Computed values

The reaction GeH4 → GeH3* + H* (with the H going to the surface's O, opening one of the surface's Si-O bonds) on a-SiO₂ (4.1 OH/nm²) (1.45 nm² periodic slab model) was studied in r²SCAN+rVV10 (remark: one patch of a glass that a learned potential made; the reference surface relaxed to a lower form; the slab has a lower form), where its Bader net atomic charge of the reacting Si at the saddle point equals 3.13 e, its Bader net atomic charge of the reacting O at the saddle point equals -1.56 e, its Bader net atomic charge of the reacting Ge at the saddle point equals 0.85 e and its Bader net atomic charge of the reacting H at the saddle point equals 0.20 e.